{"compound": "rubidium scandium chromium sulfide Rb3Sc2CrS6", "space_group": "C2/m", "method": "r2SCAN", "Cr NQCC (absolute value) [MHz]": 1.11, "highest zero-field quadrupole resonance frequency of the Cr nuclei [MHz]": 0.590}
{"compound": "CuGd2CsTeS3", "space_group": "Cmcm", "method": "r2SCAN+rVV10", "Gd NQCC (absolute value) [MHz]": 162, "highest zero-field quadrupole resonance frequency of the Gd nuclei [MHz]": 87.7, "principal EFG component V_zz at the Cu site [×10²¹ V/m²]": -2.33, "Cu quadrupolar asymmetry parameter η_Q": 0.19, "Cu NQCC (absolute value) [MHz]": 12.4, "highest zero-field quadrupole resonance frequency of the Cu nuclei [MHz]": 6.22}
{"compound": "lanthanum rhodium zinc germanide La2Rh3ZnGe4", "space_group": "P-4m2", "method": "r2SCAN", "Zn NQCC (absolute value) [MHz]": 2.27, "highest zero-field quadrupole resonance frequency of the Zn nuclei [MHz]": 0.682}
{"compound": "ThBeSn", "space_group": "P63/mmc", "method": "r2SCAN", "Be NQCC (absolute value) [MHz]": 0.127, "highest zero-field quadrupole resonance frequency of the Be nuclei [MHz]": 0.063, "principal EFG component V_zz at the Sn site [×10²¹ V/m²]": -1.73, "Sn quadrupolar asymmetry parameter η_Q": 0.00}
{"compound": "SrMg3Ga", "space_group": "P21/m", "method": "r2SCAN", "Ga NQCC (absolute value) [MHz]": 11.9, "highest zero-field quadrupole resonance frequency of the Ga nuclei [MHz]": 6.19}
{"compound": "potassium calcium zinc fluoride KCaZnF6", "space_group": "Imma", "method": "r2SCAN", "Ca NQCC (absolute value) [MHz]": 4.63, "highest zero-field quadrupole resonance frequency of the Ca nuclei [MHz]": 0.991, "principal EFG component V_zz at the Zn site [×10²¹ V/m²]": -8.02, "Zn quadrupolar asymmetry parameter η_Q": 0.02, "Zn NQCC (absolute value) [MHz]": 23.7, "highest zero-field quadrupole resonance frequency of the Zn nuclei [MHz]": 7.10}
{"compound": "Ca2Rb2SbP", "space_group": "P4mm", "method": "r2SCAN+rVV10", "Sb NQCC (absolute value) [MHz]": 94.8, "highest zero-field quadrupole resonance frequency of the Sb nuclei [MHz]": 28.4, "principal EFG component V_zz at the P site [×10²¹ V/m²]": 0.94, "P quadrupolar asymmetry parameter η_Q": 0.00}
{"compound": "Ba-Mg-Cu compound BaMgCu2", "space_group": "R-3m", "method": "r2SCAN", "Mg NQCC (absolute value) [MHz]": 14.4, "highest zero-field quadrupole resonance frequency of the Mg nuclei [MHz]": 4.31, "principal EFG component V_zz at the Cu site [×10²¹ V/m²]": 5.56, "Cu quadrupolar asymmetry parameter η_Q": 0.00, "Cu NQCC (absolute value) [MHz]": 29.6, "highest zero-field quadrupole resonance frequency of the Cu nuclei [MHz]": 14.8}
{"compound": "yttrium bismuth antimonide Y10Bi3Sb3", "space_group": "P-62m", "method": "r2SCAN+rVV10", "Sb NQCC (absolute value) [MHz]": 90.9, "highest zero-field quadrupole resonance frequency of the Sb nuclei [MHz]": 26.8}
{"compound": "EuBa2B6O12", "space_group": "R-3", "method": "r2SCAN", "Eu NQCC (absolute value) [MHz]": 389, "highest zero-field quadrupole resonance frequency of the Eu nuclei [MHz]": 117, "principal EFG component V_zz at the B site [×10²¹ V/m²]": 2.54, "B quadrupolar asymmetry parameter η_Q": 0.64, "B NQCC (absolute value) [MHz]": 2.49, "highest zero-field quadrupole resonance frequency of the B nuclei [MHz]": 1.33}
{"compound": "Y6SbAs2P3", "space_group": "C2/m", "method": "r2SCAN", "As NQCC (absolute value) [MHz]": 4.27, "highest zero-field quadrupole resonance frequency of the As nuclei [MHz]": 2.13}
{"compound": "Ca-Pd compound CaPd4", "space_group": "I4/m", "method": "r2SCAN", "Pd NQCC (absolute value) [MHz]": 65.8, "highest zero-field quadrupole resonance frequency of the Pd nuclei [MHz]": 19.7}
{"compound": "Cr-Mn-Rh compound CrMnRh2", "space_group": "P4/mmm", "method": "r2SCAN", "Mn NQCC (absolute value) [MHz]": 5.64, "highest zero-field quadrupole resonance frequency of the Mn nuclei [MHz]": 1.69, "principal EFG component V_zz at the Rh site [×10²¹ V/m²]": 2.40, "Rh quadrupolar asymmetry parameter η_Q": 0.09}
{"compound": "Ba-Pd-Au compound BaPd2Au", "space_group": "R-3m", "method": "r2SCAN", "Pd NQCC (absolute value) [MHz]": 207, "highest zero-field quadrupole resonance frequency of the Pd nuclei [MHz]": 62.1}
{"compound": "scandium bismuth arsenide Sc6Bi2As", "space_group": "P-62m", "method": "r2SCAN", "As NQCC (absolute value) [MHz]": 56.4, "highest zero-field quadrupole resonance frequency of the As nuclei [MHz]": 28.2}
{"compound": "NaLiMgSe2", "space_group": "P3m1", "method": "r2SCAN", "Li NQCC (absolute value) [MHz]": 0.137, "highest zero-field quadrupole resonance frequency of the Li nuclei [MHz]": 0.069, "principal EFG component V_zz at the Mg site [×10²¹ V/m²]": -0.58, "Mg quadrupolar asymmetry parameter η_Q": 0.00, "Mg NQCC (absolute value) [MHz]": 2.79, "highest zero-field quadrupole resonance frequency of the Mg nuclei [MHz]": 0.836}